Simulation summary

Task: estimate the r2SCAN meta-GGA result for the Rh_Co defect (site 1 of 2) in MgCo3O6 (C2/m) (site fraction 1/9).
Answer: density of states within about 0.4 eV of the Fermi level 0.492 states/eV per atom, spin polarisation near the Fermi level -55.87 %, net spin moment of the cell 3 μB and largest spin moment on one atom 0.430 μB